optB88-vdW//rev-vdW-DF2 predicts that adsorbed SiH₂I₂ on Si-terminated Mo₃Si(110) carrying 8.9 pre-adsorbed Cl per nm² (1.35 nm² cell) (remark: the same calculation in rev-vdW-DF2 missed its lab check on clean surfaces; it may split as it lands; an adsorbed state may be short-lived; it binds differently on the clean surface) has a shift in adsorption energy vs. the clean surface (positive if weaker) of 1.20 eV.
optB88-vdW//rev-vdW-DF2 predicts that CH₃CH(CH₃)OH on the (110) surface of molybdenum precovered with 2.9 (CH₃)₃CN species per nm² (1.75 nm² cell) (remark: the same calculation in rev-vdW-DF2 missed its lab check on clean surfaces; the clean surface's cell may differ in width) has a shift in adsorption energy vs. the clean surface (positive if weaker) of 0.47 eV.
optB88-vdW//rev-vdW-DF2 predicts that SiH₃* on Co–Si-terminated CoSi(100) with 1.9 preadsorbed Cp groups per nm² (1.56 nm² cell) (remark: the same calculation in rev-vdW-DF2 missed its lab check on clean surfaces; the clean surface's cell may differ in width) has a shift in adsorption energy vs. the clean surface (positive if weaker) of -0.10 eV.
RPBE//rev-vdW-DF2 predicts that Ru(tmm)(CO)3 adsorbed on Al-terminated RuAl(100) precovered with 22.3 Ru per nm² (1.61 nm² cell, tmm: trimethylenemethane) (remark: the same calculation in rev-vdW-DF2 missed its lab check on clean surfaces; an adsorbed state may be short-lived; it may split as it lands; the search may have missed a lower arrangement of the layer; it binds differently on the clean surface) has a shift in adsorption energy vs. the clean surface (positive if weaker) of -2.75 eV.
r²SCAN+rVV10//rev-vdW-DF2 predicts that Al(CH3)2Cl adsorbed on Al/Sc-terminated Al3Sc(111) precovered with 7.7 Br per nm² (1.16 nm² cell) (remark: the same calculation in rev-vdW-DF2 missed its lab check on clean surfaces; an adsorbed state may be short-lived; it binds differently on the clean surface) has a shift in adsorption energy vs. the clean surface (positive if weaker) of 0.96 eV.
rev-vdW-DF2 gives adsorbed Si₃H₈ on NiSi(111) (mixed Ni/Si termination, Cl precoverage 6.9 nm⁻²) (1.16 nm² cell) (remark: this method missed its lab check on clean surfaces; an adsorbed state may be short-lived; it binds differently on the clean surface) a shift in adsorption energy vs. the clean surface (positive if weaker) of 0.04 eV.
optB88-vdW//rev-vdW-DF2 predicts that HCO adsorbed on Rh(211) precovered with 1.7 acac per nm² (1.78 nm² cell, acac: acetylacetonate) (remark: the same calculation in rev-vdW-DF2 missed its lab check on clean surfaces; the clean surface's cell may differ in width) has a shift in adsorption energy vs. the clean surface (positive if weaker) of -0.14 eV.
r²SCAN+rVV10//rev-vdW-DF2 predicts that CH₃CH(CH₃)OH adsorbed on Ru(0001) precovered with 1.3 cod per nm² (1.59 nm² cell, cod: 1,5-cyclooctadiene) (remark: the same calculation in rev-vdW-DF2 missed its lab check on clean surfaces; the clean surface's cell may differ in width) has a shift in adsorption energy vs. the clean surface (positive if weaker) of 0.19 eV.
r²SCAN+rVV10//rev-vdW-DF2 predicts that Al(C2H5)3 adsorbed on Al-terminated γ-TiAl(110) precovered with 6.6 I per nm² (1.37 nm² cell) (remark: the same calculation in rev-vdW-DF2 missed its lab check on clean surfaces; the surface itself rearranges; an adsorbed state may be short-lived; it may split as it lands; may include a further rebuilding of the surface; the slab's lower magnetic state isn't used; it binds differently on the clean surface) has a shift in adsorption energy vs. the clean surface (positive if weaker) of 0.57 eV.
rev-vdW-DF2 gives Al(C₂H₅)₃ on Al/Ni-terminated NiAl(110) + 1.2 iPr-dad/nm² precoverage (1.64 nm² cell, iPr-dad: 1,4-diisopropyl-1,4-diazabutadiene) (remark: this method missed its lab check on clean surfaces; the clean surface's cell may differ in width) a shift in adsorption energy vs. the clean surface (positive if weaker) of 0.00 eV.
rev-vdW-DF2 gives HCl on the Si-terminated PtSi(011) surface (axes b < a < c) with a precoverage of 7.6 Pt per nm² (1.58 nm² cell) (remark: this method missed its lab check on clean surfaces; an adsorbed state may be short-lived; the layer has a lower arrangement that the search missed; it binds differently on the clean surface) a shift in adsorption energy vs. the clean surface (positive if weaker) of -0.11 eV.
RPBE//rev-vdW-DF2 predicts that Ti(N(CH3)2)3Cp adsorbed on Si-terminated C54-TiSi2(111) precovered with 13.2 H per nm² (1.82 nm² cell) (remark: the same calculation in rev-vdW-DF2 missed its lab check on clean surfaces; the search may have missed a lower arrangement of the layer; may include a further rebuilding of the surface; it binds differently on the clean surface) has a shift in adsorption energy vs. the clean surface (positive if weaker) of -0.06 eV.
r²SCAN+rVV10//rev-vdW-DF2 predicts that SiH₂Cl₂ adsorbate on RhSi(011) in the MnP structure type (axis setting b < a < c), Si-terminated and precovered with 12.6 Si atoms per nm² (1.58 nm² cell) (remark: the same calculation in rev-vdW-DF2 missed its lab check on clean surfaces; an adsorbed state may be short-lived; the search may have missed a lower arrangement of the layer) has a shift in adsorption energy vs. the clean surface (positive if weaker) of 0.10 eV.
rev-vdW-DF2 predicts that Ni(CO)₄ on δ-Ni₂Si(100) in the b < a < c setting, Ni-terminated, precovered with Si (13.4 nm⁻²) (1.05 nm² cell) (remark: this method missed its lab check on clean surfaces; the surface itself rearranges; an adsorbed state may be short-lived; it may split as it lands) has a shift in adsorption energy vs. the clean surface (positive if weaker) of 0.93 eV.
RPBE//rev-vdW-DF2 gives adsorbed Co(CO)₄ on CoAl(110) (mixed Al/Co termination, H precoverage 4.4 nm⁻²) (0.91 nm² cell) (remark: the same calculation in rev-vdW-DF2 missed its lab check on clean surfaces; it may split as it lands; an adsorbed state may be short-lived) a shift in adsorption energy vs. the clean surface (positive if weaker) of 0.12 eV.
r²SCAN+rVV10//rev-vdW-DF2 predicts that TaBr₅ adsorbed on the CH₃CH(CH₂)CH₃-precovered Al-terminated Al₃Ta(110) surface (3.6 CH₃CH(CH₂)CH₃/nm²) (1.4 nm² cell) (remark: the same calculation in rev-vdW-DF2 missed its lab check on clean surfaces; it binds differently on the clean surface) has a shift in adsorption energy vs. the clean surface (positive if weaker) of 2.07 eV.
r²SCAN+rVV10//rev-vdW-DF2 predicts that SiH2I2 adsorbed on Si-terminated tetragonal MoSi2(112) precovered with 3.6 (Cp) per nm² (1.65 nm² cell) (remark: the same calculation in rev-vdW-DF2 missed its lab check on clean surfaces; the search may have missed a lower arrangement of the layer; the clean surface's cell may differ in width) has a shift in adsorption energy vs. the clean surface (positive if weaker) of 0.22 eV.
r²SCAN+rVV10//rev-vdW-DF2 predicts that IrF₆ on the (111) surface of iridium precovered with 5.8 CO species per nm² (1.03 nm² cell) (remark: the same calculation in rev-vdW-DF2 missed its lab check on clean surfaces; it binds differently on the clean surface) has a shift in adsorption energy vs. the clean surface (positive if weaker) of -0.09 eV.
rev-vdW-DF2 gives Cu(dmap)2 adsorbed on Al-terminated θ-CuAl2(001) precovered with 10.9 O per nm² (1.83 nm² cell, dmap: 1-dimethylamino-2-propoxide) (remark: this method missed its lab check on clean surfaces; the surface itself rearranges; the layer rearranges into a higher form than its reference, and a lower one may exist; an adsorbed state may be short-lived; it may split as it lands; a bond is so stretched that an adsorbate may be little more than its pieces; the layer has a lower arrangement that the search missed; the clean surface was searched harder than the layer; it binds differently on the clean surface) a shift in adsorption energy vs. the clean surface (positive if weaker) of 1.08 eV.
rev-vdW-DF2 predicts that AlI₃(ads) on (Al,Rh)-terminated RhAl(110) with CH₂CHCH₂(ads) already present at 3.0 nm⁻² (1.01 nm² cell) (remark: this method missed its lab check on clean surfaces; an adsorbed state may be short-lived; it may split as it lands) has a shift in adsorption energy vs. the clean surface (positive if weaker) of 0.71 eV.
optB88-vdW//rev-vdW-DF2 gives atomic H adsorbed on Si-terminated CoSi2(111) precovered with 0.7 iPr-dad per nm² (1.49 nm² cell, iPr-dad: 1,4-diisopropyl-1,4-diazabutadiene) (remark: the same calculation in rev-vdW-DF2 missed its lab check on clean surfaces; the clean surface's cell may differ in width) a shift in adsorption energy vs. the clean surface (positive if weaker) of 0.03 eV.
optB88-vdW//rev-vdW-DF2 predicts that SiH2Cl2 adsorbed on Si-terminated IrSi(011) (axes b < a < c) precovered with 4.4 PF3 per nm² (1.57 nm² cell) (remark: the same calculation in rev-vdW-DF2 missed its lab check on clean surfaces; an adsorbed state may be short-lived) has a shift in adsorption energy vs. the clean surface (positive if weaker) of 0.02 eV.
rev-vdW-DF2 predicts that adsorbed SiH₃CH₃ on Si-terminated NbSi₂(10-12) carrying 9.1 pre-adsorbed Cl per nm² (1.53 nm² cell) (remark: this method missed its lab check on clean surfaces; the surface itself rearranges; an adsorbed state may be short-lived; the layer has a lower arrangement that the search missed; the search may have missed a lower arrangement of the layer; may include a further rebuilding of the surface; it binds differently on the clean surface) has a shift in adsorption energy vs. the clean surface (positive if weaker) of 0.49 eV.
RPBE//rev-vdW-DF2 gives HI_ad on the Si termination of tetragonal WSi₂(112) already bearing F adatoms at an areal density of 14.5 nm⁻² (1.24 nm² cell) (remark: the same calculation in rev-vdW-DF2 missed its lab check on clean surfaces; the surface itself rearranges; the layer rearranges into a lower form than its reference; an adsorbed state may be short-lived; the layer has a lower arrangement that the search missed; may include a further rebuilding of the surface) a shift in adsorption energy vs. the clean surface (positive if weaker) of 0.04 eV.